r2SCAN+rVV10 run on clean (10-10)-oriented AlN surface, surface Al atom (bonded to 3 N, and to Br of the adsorbate; 0.1 Å below the adsorbate-free surface's top heavy atom) beside intact adsorbed HBr, surface coverage 1.08 nm⁻² (remark: at best metastable, as a reacted form is lower) finished: length of the shortest aluminum–nitrogen bond = 1.78 angstrom, max. Al-N bond distance = 1.86 angstrom, substrate–adsorbate bond distance d(Al–Br) = 2.62 angstrom